Simulation summary

| Crystal | Space group | Functional | Mean atomic volume [Å^3/atom] |
|---|---|---|---|
| CoAl3 | P6_3/mmc | rMS-RPBEl | 14.0 |